Simulation summary

| Crystal | System | Functional | Remark | Result |
|---|---|---|---|---|
| wurtzite GaN with Be on 8.33% of the cation sites and Zr on 8.33% of the cation sites | stress-free, one quasi-random Ga40Be4Zr4N48 cell | HSE06 | not checked against measurements | a lattice parameter 3.196 Å; lattice parameter c 5.150 Å |
| SiH2Cl2 on Ru(0001)-(1×1)-H with H in fcc hollow sites | intact molecule, surface coverage 0.99 nm^-2 | r2SCAN+rVV10 | - | energy cost of deforming the surface to its adsorbed geometry 0.00 eV; adsorbate deformation energy 0.00 eV; interaction energy between the deformed adsorbate and the deformed surface -0.38 eV; non-local dispersion part of the adsorption energy -0.29 eV; change in zero-point energy upon adsorption 0.01 eV; highest harmonic wavenumber of the adsorbate 2274 cm-1 |
| surface reaction MoF5* + SiI3* ⟶ MoF4* + SiFI3* on the Si-terminated tetragonal MoSi2(112) slab | - | r2SCAN+rVV10//rev-vdW-DF2 | the same calculation in rev-vdW-DF2 missed its lab check; only an estimate, as no saddle converged | reaction barrier referenced to the separately adsorbed reactants 3.26 eV |
| substitutional Co on Cu sites at the θ-CuAl2 (101)[010] symmetric tilt boundary | areal solute density 1.08 atoms/nm² | r2SCAN | not checked against measurements; a lower structure of the clean boundary exists | ΔE_seg, most stable site, referenced to the like site in bulk CuAl2 (negative for binding) -0.20 eV |
| a-InGaZnO4 (cooling rate 3 K/ps) | O atom (neighbours Ga at 1.82 Å (which has 4 O), Zn at 1.98 Å (5 O), Zn at 2.03 Å (4 O), In at 2.24 Å (6 O); 2.3 Å from the defect) at an O vacancy (charge +2; the missing O was bonded to 2 Ga and 2 Zn; nearest metals Ga at 2.1 Å, Zn at 2.2 Å, Zn at 2.3 Å, Ga at 2.3 Å and In at 3.4 Å), broadening width 1 eV, energies corrected to reproduce the experimental peak in ZnO | LAK with a full core hole on r2SCAN geometries | such values missed their lab check; a learned potential made the glass | O K-edge onset energy (σ = 0.25 Mb) 531.92 eV; center of gravity of the O K-edge absorption from 528 to 548 eV 539.05 eV; 1st peak energy in O K-XANES (of 2 peaks) 534.7 eV; O K-edge XAS peak position (peak 2 of 2) 540.8 eV |
| 8-cation-layer α-Al2O3(0001) slab (corundum, R-3c) in vacuum | 1 oxygen per 20 Å² of each face exchanged for 2 fluorine apiece, indices for lattice parameters 4.8, 4.8 and 13.0 Å | r2SCAN+rVV10 | not checked against measurements | eff. coordination no., cation layer 1 from the surface, avg. of both faces 4.7; eff. coordination no., cation layer 2 from the surface, avg. of both faces 5.8; eff. coordination no., cation layer 3 from the surface, avg. of both faces 5.8; eff. coordination no., cation layer 4 from the surface, avg. of both faces 5.8 |
| Si | substitutional molybdenum, charge -1, spin 1/2, about D2d symmetry, nucleus: Mo with 4 Si at 2.41 Å, part of the defect and with the most spin | HSE06 | - | N↑ − N↓ in the atom's Voronoi cell 1.011 electrons; spin-up minus spin-down s occupation in the atom's PAW sphere 0.006 electrons; integrated p spin density inside the atomic PAW sphere -0.005 electrons; atomic d spin population ρ_d (PAW sphere) 0.763 electrons |
| gaseous AlBr3(OMe2) | name: tribromo(dimethyl ether)aluminium | CCSD(T)//ωB97X-D3(BJ) | not checked against measurements | first vertical ionization energy 10.11 eV; adiabatic ionization energy 9.45 eV; adiabatic electron affinity for forming the anion as weakly bound fragments 0.34 eV; vertical detachment energy (VDE) of the anion as a loosely bound fragment complex 2.82 eV |